Crystal; System; Theory; Remark; Result
amorphous SiO2 with 4.1 OH per nm²; "reaction [C4H10O3P]* + Mo(CO)6 → [C4H10O3P]Mo(CO)5* + CO at a full inhibitor layer of butylphosphonic acid (bound by BuPO3H2 + OH* → PC4H10O3* + H2O; 3.4 per nm²), 1.45 nm² cell, gas at 10 Pa"; transition-state theory on rev-vdW-DF2//r2SCAN+rVV10; "not checked against measurements; an unconfirmed saddle; one patch of a glass that a learned potential made; the separated products may be too high; the slab has a lower form; with estimated vibrations"; "log10(net TOF / s⁻¹) at 150 °C, without competing reactions -10.3; log10(net TOF / s⁻¹) at 250 °C, without competing reactions -8.3; log10(net TOF / s⁻¹) at 350 °C, without competing reactions -6.8"
amorphous HfO2 with 6.7 OH per nm²; "reaction O-H* + Hf(MeCp)2Me2 → O-Hf(MeCp)Me2* + MeCpH (Hf(MeCp)2Me2 = dimethylbis(methylcyclopentadienyl)hafnium) at a full inhibitor layer of bis(dimethylamino)dimethylsilane (bound by SiMe2(NMe2)2 + H* → SiC4H12N* + C2H7N; 1.7 per nm²), less one molecule per cell,, 1.19 nm² cell, gas at 10 Pa"; transition-state theory on r2SCAN+rVV10; "not checked against measurements; a surface atom is drawn up, over an unknown barrier; an unconfirmed saddle; one patch of a glass that a learned potential made; with estimated vibrations"; "log10(net TOF / s⁻¹) at 150 °C, without competing reactions -16.8; log10(net TOF / s⁻¹) at 250 °C, without competing reactions -13.8; log10(net TOF / s⁻¹) at 350 °C, without competing reactions -12.0"
clean (110) facet of W; "reaction Mo(CO)6 → Mo(CO)5* + CO* at a full inhibitor layer of acetylacetone (enol) (bound by Hacac → C5H7O2* + ½ H2; 2.7 per nm²), lateral cell area 1.48 nm², under 10 Pa of gas"; transition-state theory on optB88-vdW//r2SCAN+rVV10; "not checked against measurements; from a constrained structure, not a true saddle; other bonds change too; the inhibitors move aside, over an unknown barrier; the product can fall back, so it assumes a further step that takes 1 s; the top may be a constrained point on the way into the layer; with estimated vibrations"; "log10(net TOF / s⁻¹) at 150 °C, without competing reactions -25.8; log10(net TOF / s⁻¹) at 250 °C, without competing reactions -21.3; log10(net TOF / s⁻¹) at 350 °C, without competing reactions -19.4"
a-Si₃N₄ surface bearing 4.3 NH₂ groups and 4.3 NH groups per nm²; "reaction N-H* + MoO2Cl2 → N-MoO2Cl* + HCl at a full inhibitor layer of HCOOH (bound by HCOOH + NH2* → CHO2* + NH3; 4.3 per nm²), less one molecule per cell,, lateral cell area 1.16 nm², under 10 Pa of gas"; transition-state theory on HSE06-D3(BJ)//r2SCAN+rVV10; "not checked against measurements; its edge-sharing tetrahedra may be unusually reactive; one patch of a glass that a learned potential made; the slab has a lower form; with estimated vibrations"; "log10(net TOF / s⁻¹) at 250 °C, without competing reactions 1.1; log10(net TOF / s⁻¹) at 400 °C, without competing reactions 1.0; log10(net TOF / s⁻¹) at 550 °C, without competing reactions 0.9"
clean (0001) facet of Ru; "reaction Ta(NMe2)5 → C10H29N5Ta* + H* (by C-H scission; Ta(NMe2)5 = pentakis(dimethylamido)tantalum) at a full inhibitor layer of acetic acid (bound by AcOH → C2H3O2* + ½ H2; 7.6 per nm²), less one molecule per cell,, lateral cell area 1.57 nm², under 10 Pa of gas"; transition-state theory on optB88-vdW//r2SCAN+rVV10; "not checked against measurements; a product has no bond to the surface, and might desorb; assumes that the H is carried off; with estimated vibrations"; "log10(net TOF / s⁻¹) at 150 °C, without competing reactions -19.7; log10(net TOF / s⁻¹) at 250 °C, without competing reactions -17.2; log10(net TOF / s⁻¹) at 350 °C, without competing reactions -15.4"
amorphous Al2O3 with 7.2 OH per nm²; reaction O-H* + Ru(tmm)(CO)3 → O-Ru(CO)3(tmm·H)* (Ru(tmm)(CO)3 = tricarbonyl(trimethylenemethane)ruthenium), 1.11 nm² cell, gas at 10 Pa; transition-state theory on optB88-vdW//r2SCAN+rVV10; "r2SCAN+rVV10 missed its lab check on sticking probabilities; a lower path may exist; one patch of a glass that a learned potential made; the product can fall back, so it assumes a further step that takes 1 s; the slab has a lower form; with estimated vibrations"; "log10(net TOF / s⁻¹) at 150 °C, without competing reactions -8.1; log10(net TOF / s⁻¹) at 250 °C, without competing reactions -9.3; log10(net TOF / s⁻¹) at 350 °C, without competing reactions -10.0; log10(net TOF / s⁻¹) at 450 °C, without competing reactions -10.6"